Computed values

r2SCAN gives Ba2IrTaO6 [Fm-3m] (at 300 K) a frequency below which heat is carried in 100 nm grains (50%) of 124 cm-1 and a frequency below which heat is carried in 100 nm grains (90%) of 315 cm-1.